First-principles data

[r2SCAN+rVV10] noncentrosymmetric orthorhombic Pca2₁ polymorph of ZrO₂, film orientation (011), biaxial strain +1%, switching mode uniform, path via tetragonal (remark: this method missed its lab check; real films switch at far lower fields): Ec (intrinsic, max. path slope, forward) = 10.5 MV/cm, intrinsic coercive field from the maximum slope of the switching path, backward = 10.5 MV/cm
[r2SCAN+rVV10] polar orthorhombic (Pca21) HfO2 with S on 3.12% of the anion sites, stress-free, Hf32O62S2 cell, uniform polarization reversal through the tetragonal structure (remark: this method missed its lab check; the tetragonal structure is distorted; real films switch at far lower fields): Ec (intrinsic, max. path slope, forward) = 19.8 MV/cm, intrinsic coercive field from the maximum slope of the switching path, backward = 21.8 MV/cm
[DFT-PBEsol] (Zn, Ti)-codoped w-AlN with Zn on 16.7% and Ti on 16.7% of cation sites, film orientation (0001), biaxial strain 0%, one Al₃₂Zn₈Ti₈N₄₈ SQS, switching path: uniform, via layered hexagonal (remark: the same calculation in r2SCAN+rVV10 missed its lab check; real films switch at far lower fields): Ec (intrinsic, max. path slope, forward) = 25.8 MV/cm, intrinsic coercive field from the maximum slope of the switching path, backward = 25.1 MV/cm
[r2SCAN+rVV10] Ba-doped polar orthorhombic Hf₀.₅Zr₀.₅O₂ (Pca2₁) with Ba on 3.12% of cation sites and charge-compensating vacancies on 1.56% of O sites, Zr₁₆Hf₁₅BaO₆₃ SQS (one configuration), (111) film strained biaxially by +2%, collective polarization reversal, anions crossing the cation planes, Pbcm-mediated (remark: this method missed its lab check; real films switch at far lower fields): Ec (intrinsic, max. path slope, forward) = 16.4 MV/cm, intrinsic coercive field from the maximum slope of the switching path, backward = 15.3 MV/cm
[DFT-r2SCAN] (Mg, Ti)-codoped w-AlN with Mg on 16.7% and Ti on 16.7% of cation sites, film orientation (0001), biaxial strain -3%, one Al₃₂Mg₈Ti₈N₄₈ SQS, switching path: uniform, via layered hexagonal (remark: the same calculation in r2SCAN+rVV10 missed its lab check; real films switch at far lower fields): Ec (intrinsic, max. path slope, forward) = 40.6 MV/cm, intrinsic coercive field from the maximum slope of the switching path, backward = 39.3 MV/cm
[DFT-r2SCAN] 6.25 cat% Al-doped polar orthorhombic ZrO₂ (Pca21) with charge-compensating vacancies on 1.56% of the oxygen sites and dopants sequentially filling neighboring cation layers perpendicular to the c axis, Zr₃₀Al₂O₆₃ cell at zero stress, coherent polarization reversal in which polar layers become spacers and vice versa (remark: the same calculation in r2SCAN+rVV10 missed its lab check; real films switch at far lower fields): Ec (intrinsic, max. path slope, forward) = 7.3 MV/cm, intrinsic coercive field from the maximum slope of the switching path, backward = 3.0 MV/cm
[DFT (LDA)] wz-ZnO with Y and compensating vacancies on 8.33% and 4.17% of the cation lattice sites, respectively, zero external stress, single Zn₄₂Y₄O₄₈ SQS cell, concerted ferroelectric switching via layered hexagonal geometry (remark: the same calculation in r2SCAN+rVV10 missed its lab check; real films switch at far lower fields): Ec (intrinsic, max. path slope, forward) = 16.6 MV/cm, intrinsic coercive field from the maximum slope of the switching path, backward = 18.1 MV/cm
[r2SCAN+rVV10] wurtzite GaN with Be on 8.33% of the cation sites and Ti on 8.33% of the cation sites, stress-free, one quasi-random Ga40Be4Ti4N48 cell, uniform polarization reversal through the layered hexagonal structure (remark: this method missed its lab check; real films switch at far lower fields): Ec (intrinsic, max. path slope, forward) = 31.0 MV/cm, intrinsic coercive field from the maximum slope of the switching path, backward = 29.9 MV/cm
[DFT (LDA)] wurtzite Zn0.67Mg0.33O with Sc on 4.17% of the cation sites and compensating vacancies on 2.08% of the cation sites, stress-free, one quasi-random Zn29Mg16Sc2O48 cell, uniform polarization reversal through the layered hexagonal structure (remark: the same calculation in r2SCAN+rVV10 missed its lab check; real films switch at far lower fields): Ec (intrinsic, max. path slope, forward) = 8.0 MV/cm, intrinsic coercive field from the maximum slope of the switching path, backward = 6.1 MV/cm
[DFT-PBEsol] wurtzite GaN with Be on 12.5% of the cation sites and Ge on 12.5% of the cation sites, stress-free, one quasi-random Ga36Be6Ge6N48 cell, uniform polarization reversal through the layered hexagonal structure (remark: the same calculation in r2SCAN+rVV10 missed its lab check; real films switch at far lower fields): Ec (intrinsic, max. path slope, forward) = 34.8 MV/cm, intrinsic coercive field from the maximum slope of the switching path, backward = 35.2 MV/cm
[DFT (LDA)] (Na, Y)-codoped w-ZnO with Na on 4.17% and Y on 4.17% of cation sites, zero external stress, single Zn₄₄Na₂Y₂O₄₈ SQS cell, concerted ferroelectric switching via layered hexagonal geometry (remark: the same calculation in r2SCAN+rVV10 missed its lab check; real films switch at far lower fields): Ec (intrinsic, max. path slope, forward) = 16.2 MV/cm, intrinsic coercive field from the maximum slope of the switching path, backward = 15.8 MV/cm
[r2SCAN+rVV10] Y-doped polar orthorhombic HfO₂ (Pca2₁) with Y on 6.25% of cation sites and charge-compensating vacancies on 1.56% of O sites, biaxially strained (-3%) (001) film, single Hf₃₀Y₂O₆₃ SQS, coherent polarization reversal through the tetragonal structure (remark: this method missed its lab check; real films switch at far lower fields): Ec (intrinsic, max. path slope, forward) = 15.3 MV/cm, intrinsic coercive field from the maximum slope of the switching path, backward = 12.8 MV/cm
[DFT-PBEsol] polar orthorhombic (Pca21) ZrO2 with Gd on 12.5% of the cation sites and F on 6.25% of the anion sites, stress-free, one quasi-random Zr28Gd4O60F4 cell, uniform polarization reversal with oxygen crossing the cation planes, through Pbcm (remark: the same calculation in r2SCAN+rVV10 missed its lab check; real films switch at far lower fields): Ec (intrinsic, max. path slope, forward) = 14.4 MV/cm, intrinsic coercive field from the maximum slope of the switching path, backward = 14.4 MV/cm
[DFT-r2SCAN] wurtzite ZnO containing 8.33 at.% calcium relative to total cations, film orientation (0001), biaxial strain +2%, one Zn₄₄Ca₄O₄₈ SQS, switching path: uniform, via layered hexagonal (remark: the same calculation in r2SCAN+rVV10 missed its lab check; real films switch at far lower fields): Ec (intrinsic, max. path slope, forward) = 17.4 MV/cm, intrinsic coercive field from the maximum slope of the switching path, backward = 17.4 MV/cm
[DFT-PBEsol] polar orthorhombic (Pca21) Hf0.5Zr0.5O2 with La on 6.25% of the cation sites and W on 3.12% of the cation sites, stress-free, one quasi-random Zr15Hf14La2WO64 cell, uniform polarization reversal with oxygen crossing the cation planes, through Pbcm (remark: the same calculation in r2SCAN+rVV10 missed its lab check; real films switch at far lower fields): Ec (intrinsic, max. path slope, forward) = 16.3 MV/cm, intrinsic coercive field from the maximum slope of the switching path, backward = 16.2 MV/cm
[DFT-r2SCAN] (Ca, Zr)-codoped w-AlN with Ca on 16.7% and Zr on 16.7% of cation sites, film orientation (0001), biaxial strain +2%, one Al₃₂Ca₈Zr₈N₄₈ SQS, switching path: uniform, via layered hexagonal (remark: the same calculation in r2SCAN+rVV10 missed its lab check; real films switch at far lower fields): Ec (intrinsic, max. path slope, forward) = 21.1 MV/cm, intrinsic coercive field from the maximum slope of the switching path, backward = 21.2 MV/cm
[DFT-PBEsol] Se-for-anion substituted Pca21 ZrO₂, 1.56% of the anion sites, no applied stress, Zr₃₂O₆₃Se supercell, polarization reversed uniformly by way of the tetragonal phase (remark: the same calculation in r2SCAN+rVV10 missed its lab check; the tetragonal structure is distorted; real films switch at far lower fields): Ec (intrinsic, max. path slope, forward) = 14.2 MV/cm, intrinsic coercive field from the maximum slope of the switching path, backward = 20.1 MV/cm
[DFT (LDA)] polar orthorhombic (Pca21) ZrO2 with Ti on 12.5% of the cation sites, (111) film at +2% biaxial strain, one quasi-random Zr28Ti4O64 cell, uniform polarization reversal with oxygen crossing the cation planes, through Pbcm (remark: the same calculation in r2SCAN+rVV10 missed its lab check; the polar phase is strongly distorted; real films switch at far lower fields): Ec (intrinsic, max. path slope, forward) = 12.8 MV/cm, intrinsic coercive field from the maximum slope of the switching path, backward = 14.4 MV/cm
[DFT-r2SCAN] wurtzite GaN containing 16.7 at.% indium relative to total cations, film orientation (0001), biaxial strain -1%, one Ga₄₀In₈N₄₈ SQS, switching path: uniform, via layered hexagonal (remark: the same calculation in r2SCAN+rVV10 missed its lab check; real films switch at far lower fields): Ec (intrinsic, max. path slope, forward) = 46.0 MV/cm, intrinsic coercive field from the maximum slope of the switching path, backward = 46.1 MV/cm
[DFT-r2SCAN] polar orthorhombic (Pca21) HfO2 with Er on 6.25% of the cation sites and compensating vacancies on 1.56% of the O sites, (001) film at 0% biaxial strain, one quasi-random Hf30Er2O63 cell, uniform polarization reversal through the tetragonal structure (remark: the same calculation in r2SCAN+rVV10 missed its lab check; the tetragonal structure is no minimum here, so the path may pass by others; real films switch at far lower fields): Ec (intrinsic, max. path slope, forward) = 14.6 MV/cm, intrinsic coercive field from the maximum slope of the switching path, backward = 12.9 MV/cm
[DFT (LDA)] Y/Ta co-substituted Pca2₁ HfO₂ (Y on 6.25% of cation sites, Ta on 6.25% of cation sites), Hf₂₈Y₂Ta₂O₆₄ SQS (one configuration), (001) film strained biaxially by 0%, collective polarization reversal, anions crossing the cation planes, Pbcm-mediated (remark: the same calculation in r2SCAN+rVV10 missed its lab check; real films switch at far lower fields): Ec (intrinsic, max. path slope, forward) = 18.8 MV/cm, intrinsic coercive field from the maximum slope of the switching path, backward = 18.8 MV/cm
[DFT-PBEsol] Ho-doped polar orthorhombic Hf₀.₅Zr₀.₅O₂ (Pca2₁) with Ho on 12.5% of cation sites and charge-compensating vacancies on 3.12% of O sites, 0 GPa, one Hf₁₄Zr₁₄Ho₄O₆₂ quasirandom supercell, spatially uniform +P to −P switching, cross-plane oxygen motion through Pbcm (remark: the same calculation in r2SCAN+rVV10 missed its lab check; real films switch at far lower fields): Ec (intrinsic, max. path slope, forward) = 21.9 MV/cm, intrinsic coercive field from the maximum slope of the switching path, backward = 28.8 MV/cm
[DFT-PBEsol] Ba-doped polar orthorhombic Hf₀.₅Zr₀.₅O₂ (Pca2₁) with Ba on 6.25% of cation sites and charge-compensating vacancies on 3.12% of O sites, Hf₁₅Zr₁₅Ba₂O₆₂ SQS (one configuration), (111) film strained biaxially by 0%, collective polarization reversal, anions crossing the cation planes, Pbcm-mediated (remark: the same calculation in r2SCAN+rVV10 missed its lab check; real films switch at far lower fields): Ec (intrinsic, max. path slope, forward) = 18.2 MV/cm, intrinsic coercive field from the maximum slope of the switching path, backward = 16.0 MV/cm
[r2SCAN+rVV10] Zn/W co-substituted Pca2₁ ZrO₂ (Zn on 6.25% of cation sites, W on 6.25% of cation sites), fully relaxed at zero stress, one Zr₂₈Zn₂W₂O₆₄ special quasirandom structure, uniform switching path that exchanges the polar and spacer layers (remark: this method missed its lab check; another path to the same state is lower; real films switch at far lower fields): Ec (intrinsic, max. path slope, forward) = 11.7 MV/cm, intrinsic coercive field from the maximum slope of the switching path, backward = 9.0 MV/cm
[DFT-PBEsol] Si/Ti co-substituted Pca2₁ ZrO₂ (Si on 3.12% of cation sites, Ti on 3.12% of cation sites), fully relaxed at zero stress, one Zr₃₀SiTiO₆₄ special quasirandom structure, uniform switching path that exchanges the polar and spacer layers (remark: the same calculation in r2SCAN+rVV10 missed its lab check; the polar phase is strongly distorted; real films switch at far lower fields): Ec (intrinsic, max. path slope, forward) = 3.4 MV/cm, intrinsic coercive field from the maximum slope of the switching path, backward = 3.5 MV/cm
[DFT-PBEsol] In-doped polar orthorhombic HfO₂ (Pca2₁) with In on 6.25% of cation sites and charge-compensating vacancies on 1.56% of O sites, (111) layer under equibiaxial strain of 0%, one Hf₃₀In₂O₆₃ special quasi-random cell, domain-wall-free switching with interchange of spacer and polar sublayers (remark: the same calculation in r2SCAN+rVV10 missed its lab check; another path to the same state is lower; real films switch at far lower fields): Ec (intrinsic, max. path slope, forward) = 15.3 MV/cm, intrinsic coercive field from the maximum slope of the switching path, backward = 14.0 MV/cm
[r2SCAN+rVV10] O-substituted wurtzite AlN (anion-site fraction 6.25%) with compensating cation vacancies (cation-site fraction 2.08%), (0001) film at +2% biaxial strain, Al47N45O3 cell, uniform polarization reversal through the layered hexagonal structure (remark: this method missed its lab check; real films switch at far lower fields): Ec (intrinsic, max. path slope, forward) = 28.9 MV/cm, intrinsic coercive field from the maximum slope of the switching path, backward = 28.9 MV/cm
[DFT (LDA)] w-Al₀.₇₅Sc₀.₂₅N with 4.17% As on the anion sublattice, zero external stress, single Al₃₆Sc₁₂N₄₆As₂ SQS cell, concerted ferroelectric switching via layered hexagonal geometry (remark: the same calculation in r2SCAN+rVV10 missed its lab check; real films switch at far lower fields): Ec (intrinsic, max. path slope, forward) = 19.2 MV/cm, intrinsic coercive field from the maximum slope of the switching path, backward = 16.9 MV/cm
[DFT (LDA)] La-doped polar orthorhombic ZrO₂ (Pca2₁) with La on 6.25% of cation sites and charge-compensating vacancies on 1.56% of O sites, (111) layer under equibiaxial strain of -1%, one Zr₃₀La₂O₆₃ special quasi-random cell, domain-wall-free switching with interchange of spacer and polar sublayers (remark: the same calculation in r2SCAN+rVV10 missed its lab check; real films switch at far lower fields): Ec (intrinsic, max. path slope, forward) = 5.4 MV/cm, intrinsic coercive field from the maximum slope of the switching path, backward = 3.0 MV/cm
[r2SCAN+rVV10] Si/Sn co-substituted Pca2₁ HfO₂ (Si on 3.12% of cation sites, Sn on 3.12% of cation sites), fully relaxed at zero stress, one Hf₃₀SiSnO₆₄ special quasirandom structure, uniform switching path that exchanges the polar and spacer layers (remark: this method missed its lab check; another path to the same state is lower; real films switch at far lower fields): Ec (intrinsic, max. path slope, forward) = 11.8 MV/cm, intrinsic coercive field from the maximum slope of the switching path, backward = 10.8 MV/cm
[DFT (LDA)] wurtzite-structure AlN with an overall cation-site Y fraction of 8.33% and the dopants filling adjacent cation layers along c in turn, zero stress, Al₄₄Y₄N₄₈ supercell, homogeneous polarization switching via the layered hexagonal phase (remark: the same calculation in r2SCAN+rVV10 missed its lab check; real films switch at far lower fields): Ec (intrinsic, max. path slope, forward) = 25.7 MV/cm, intrinsic coercive field from the maximum slope of the switching path, backward = 25.7 MV/cm
[DFT (LDA)] wurtzite ZnO with La on 4.17% of the cation sites and compensating vacancies on 2.08% of the cation sites, stress-free, one quasi-random Zn45La2O48 cell, uniform polarization reversal through the layered hexagonal structure (remark: the same calculation in r2SCAN+rVV10 missed its lab check; real films switch at far lower fields): Ec (intrinsic, max. path slope, forward) = 19.2 MV/cm, intrinsic coercive field from the maximum slope of the switching path, backward = 20.7 MV/cm